Computed values

Q: What does ωB97M-V//ωB97X-D3(BJ) give for the gas-phase DEA channel Mn(CF3)(CO)4 + e⁻ → Mn(CO)4 + CF3⁻ (remark: not checked against measurements; a ground state's spin is unsure)?
A: The thermodynamic threshold (T = 0 K) is 1.16 eV.

Q: What does r2SCAN-D4//ωB97X-D3(BJ) give for the gas-phase dissociative ionization e⁻ + BMe2(dmp) → BMe2⁺ + dmp + 2 e⁻ (dmp: 3-dimethylaminopropyl) (remark: not checked against measurements)?
A: The thermodynamic threshold (T = 0 K) is 10.59 eV.

Q: What does ωB97M-V//ωB97X-D3(BJ) give for the gas-phase dissociative electron attachment e⁻ + Pd(OH)(hfac) → Pd(OH) + hfac⁻ (hfac: hexafluoroacetylacetonato) (remark: not checked against measurements)?
A: The thermodynamic threshold (T = 0 K) is -1.16 eV.

Task: estimate the CCSD(T)//ωB97X-D3(BJ) result for the gas-phase ion-pair formation e⁻ + FeCpH(CO) → FeCpH⁻ + CO⁺ + e⁻ (remark: not checked against measurements; some of this molecule's thresholds have a large triples correction).
Answer: thermodynamic threshold (T = 0 K) 14.30 eV

Task: estimate the r2SCAN-D4//ωB97X-D3(BJ) result for the gas-phase dissociative ionization e⁻ + S(NMe2)2 → S(NMe2)⁺ + NMe2 + 2 e⁻ (remark: not checked against measurements).
Answer: thermodynamic threshold (T = 0 K) 9.60 eV

Task: estimate the PBE0-D3(BJ)//ωB97X-D3(BJ) result for the gas-phase dissociative ionization e⁻ + V(NHMe)4 → V(NHMe)3 + NHMe⁺ (rearranged) + 2 e⁻ (remark: not checked against measurements).
Answer: thermodynamic threshold (T = 0 K) 9.16 eV

Task: estimate the CCSD(T)//ωB97X-D3(BJ) result for the gas-phase dissociative electron attachment e⁻ + ZrCpBr2 → ZrBr2⁻ + Cp (remark: not checked against measurements; a ground state's spin is unsure).
Answer: thermodynamic threshold (T = 0 K) 3.28 eV

Q: What does PBE0-D3(BJ)//ωB97X-D3(BJ) give for the gas-phase dissociative electron attachment e⁻ + AsH2(hmds) → AsH2⁻ + hmds (hmds: bis(trimethylsilyl)amido) (remark: not checked against measurements)?
A: The thermodynamic threshold (T = 0 K) is 1.67 eV.